Simulation summary

LaRuF7 [Pna21] by r2SCAN+rVV10 -> theoretical density 5.11 g/cm3, E_compound − E_competing phases 6 meV atom⁻¹, cohesive energy (E_coh) 5.00 eV/atom